Simulation summary

crystal, space group, case, method, cell volume per atom [Å³/atom]
Hg₃SSe₂, #156, under uniaxial strain of +1% in the [0001] direction, r2SCAN, 29
MgCdHg₂S₄, #156, -, r2SCAN, 25